{"compound": "C16H20MnN8O6", "space_group": "P-1", "method": "r2SCAN+rVV10", "effective valence band density of states (300 K) [cm^-3]": 8.5e+20, "energy separation to the next valence band of the same spin [eV]": 0.19, "energy separation between the spin-up and spin-down valence-band maxima [eV]": 1.56}
{"compound": "rhombohedral Eu2TeBr2", "space_group": "R-3m", "method": "r2SCAN+rVV10", "effective valence band density of states (300 K) [cm^-3]": 3.8e+20, "energy separation to the next valence band of the same spin [eV]": 0.00, "energy separation between the spin-up and spin-down valence-band maxima [eV]": 2.25}
{"compound": "orthorhombic K2Cu2(SO4)3", "space_group": "P2_12_12_1", "method": "r²SCAN", "effective valence band density of states (300 K) [cm^-3]": 4.3e+20, "energy separation to the next valence band of the same spin [eV]": 0.00, "energy separation between the spin-up and spin-down valence-band maxima [eV]": 0.48}
{"compound": "La2MnSbO7", "space_group": "Imma", "method": "r2SCAN+U", "effective valence band density of states (300 K) [cm^-3]": 8.4e+19, "energy separation to the next valence band of the same spin [eV]": 0.36, "energy separation between the spin-up and spin-down valence-band maxima [eV]": 1.50}
{"compound": "Rb3PaNp3S8", "space_group": "R-3m", "method": "r2SCAN+rVV10", "effective valence band density of states (300 K) [cm^-3]": 8.7e+20, "energy separation to the next valence band of the same spin [eV]": 0.32, "energy separation between the spin-up and spin-down valence-band maxima [eV]": 2.59}
{"compound": "triclinic C13H11CuN3O6", "space_group": "P-1", "method": "r2SCAN+rVV10", "effective valence band density of states (300 K) [cm^-3]": 7.7e+20, "energy separation to the next valence band of the same spin [eV]": 0.01, "energy separation between the spin-up and spin-down valence-band maxima [eV]": 0.22}
{"compound": "triclinic Ba8Fe8O21", "space_group": "P1", "method": "r2SCAN+U", "effective valence band density of states (300 K) [cm^-3]": 3.7e+19, "energy separation to the next valence band of the same spin [eV]": 0.08, "energy separation between the spin-up and spin-down valence-band maxima [eV]": 0.16}
{"compound": "monoclinic Tl2MnPa2S6", "space_group": "C2/m", "method": "r2SCAN+rVV10", "effective valence band density of states (300 K) [cm^-3]": 2.7e+20, "energy separation to the next valence band of the same spin [eV]": 0.20, "energy separation between the spin-up and spin-down valence-band maxima [eV]": 1.56}
{"compound": "Rb2AcNpSe4", "space_group": "P2/m", "method": "r2SCAN+rVV10", "effective valence band density of states (300 K) [cm^-3]": 3.1e+19, "energy separation to the next valence band of the same spin [eV]": 0.17, "energy separation between the spin-up and spin-down valence-band maxima [eV]": 1.61}
{"compound": "monoclinic Li4NiMoO6", "space_group": "C2", "method": "r2SCAN+U", "effective valence band density of states (300 K) [cm^-3]": 8.1e+19, "energy separation to the next valence band of the same spin [eV]": 0.10, "energy separation between the spin-up and spin-down valence-band maxima [eV]": 0.49}
{"compound": "monoclinic Cs2LaUSe4", "space_group": "P2/m", "method": "r2SCAN+rVV10", "effective valence band density of states (300 K) [cm^-3]": 9.7e+19, "energy separation to the next valence band of the same spin [eV]": 0.01, "energy separation between the spin-up and spin-down valence-band maxima [eV]": 2.19}
{"compound": "tetragonal Eu2ZnO2BrCl", "space_group": "I4mm", "method": "r²SCAN", "effective valence band density of states (300 K) [cm^-3]": 1.2e+21, "energy separation to the next valence band of the same spin [eV]": 0.00, "energy separation between the spin-up and spin-down valence-band maxima [eV]": 1.97}
{"compound": "Ca3Fe4Mo6O24", "space_group": "P-1", "method": "r2SCAN+U", "effective valence band density of states (300 K) [cm^-3]": 1.2e+20, "energy separation to the next valence band of the same spin [eV]": 0.08, "energy separation between the spin-up and spin-down valence-band maxima [eV]": 1.44}
{"compound": "monoclinic CuV4O11", "space_group": "Cm", "method": "r²SCAN", "effective valence band density of states (300 K) [cm^-3]": 4e+20, "energy separation to the next valence band of the same spin [eV]": 0.50, "energy separation between the spin-up and spin-down valence-band maxima [eV]": 0.26}
{"compound": "Ba3ScAl2O8", "space_group": "C2/m", "method": "r²SCAN", "effective valence band density of states (300 K) [cm^-3]": 3.1e+20, "energy separation to the next valence band of the same spin [eV]": 0.00, "energy separation between the spin-up and spin-down valence-band maxima [eV]": 0.02}
{"compound": "monoclinic Rb3UPu2Se6", "space_group": "C2/m", "method": "r2SCAN+rVV10", "effective valence band density of states (300 K) [cm^-3]": 5.4e+20, "energy separation to the next valence band of the same spin [eV]": 0.00, "energy separation between the spin-up and spin-down valence-band maxima [eV]": 1.98}
{"compound": "rhombohedral KTl2CrBr6", "space_group": "R-3", "method": "r2SCAN+U+rVV10", "effective valence band density of states (300 K) [cm^-3]": 2.4e+19, "energy separation to the next valence band of the same spin [eV]": 0.25, "energy separation between the spin-up and spin-down valence-band maxima [eV]": 0.23}
{"compound": "monoclinic MgV2Se4", "space_group": "C2/m", "method": "r²SCAN", "effective valence band density of states (300 K) [cm^-3]": 7.2e+19, "energy separation to the next valence band of the same spin [eV]": 0.31, "energy separation between the spin-up and spin-down valence-band maxima [eV]": 0.40}
{"compound": "higher manganese silicide Mn4Si7", "method": "r²SCAN", "effective valence band density of states (300 K) [cm^-3]": 2.9e+20, "energy separation to the next valence band of the same spin [eV]": 0.00, "energy separation between the spin-up and spin-down valence-band maxima [eV]": 0.00}
{"compound": "triclinic Cs2CoPd3F12", "space_group": "P-1", "method": "r2SCAN+U", "effective valence band density of states (300 K) [cm^-3]": 3.6e+20, "energy separation to the next valence band of the same spin [eV]": 0.20, "energy separation between the spin-up and spin-down valence-band maxima [eV]": 0.01}
{"compound": "orthorhombic Rb2Pa2Te5", "space_group": "Cmce", "method": "r2SCAN+rVV10", "effective valence band density of states (300 K) [cm^-3]": 1.1e+20, "energy separation to the next valence band of the same spin [eV]": 0.02, "energy separation between the spin-up and spin-down valence-band maxima [eV]": 0.51}
{"compound": "monoclinic BaLaMnSnO6", "space_group": "Cm", "method": "r2SCAN+U", "effective valence band density of states (300 K) [cm^-3]": 1.9e+19, "energy separation to the next valence band of the same spin [eV]": 1.24, "energy separation between the spin-up and spin-down valence-band maxima [eV]": 1.21}
{"compound": "tetragonal Na2MoF6", "space_group": "P4_2/mnm", "method": "r2SCAN+U", "effective valence band density of states (300 K) [cm^-3]": 1.4e+21, "energy separation to the next valence band of the same spin [eV]": 0.00, "energy separation between the spin-up and spin-down valence-band maxima [eV]": 2.89}
{"compound": "triclinic Y14Ge4O29F5", "space_group": "P1", "method": "r²SCAN", "effective valence band density of states (300 K) [cm^-3]": 2e+20, "energy separation to the next valence band of the same spin [eV]": 0.08, "energy separation between the spin-up and spin-down valence-band maxima [eV]": 0.23}